DFT results

IrPbRhSc3 (space group I4/mmm) by r2SCAN -> electronic density of states near the Fermi level (within about 0.4 eV) 0.517 states/eV per atom
PdNi (space group Cmcm), spins ferromagnetic by mBEEF -> electronic density of states near the Fermi level (within about 0.4 eV) 1.179 states/eV per atom, spin polarization around the Fermi energy -73.10 %, highest spin moment of any atom 0.961 Bohr magnetons
In5NiPd8 (space group Amm2) by WC -> electronic density of states near the Fermi level (within about 0.4 eV) 0.470 states/eV per atom
NbGe2 (space group Pnma) by SOGGA -> electronic density of states near the Fermi level (within about 0.4 eV) 0.560 states/eV per atom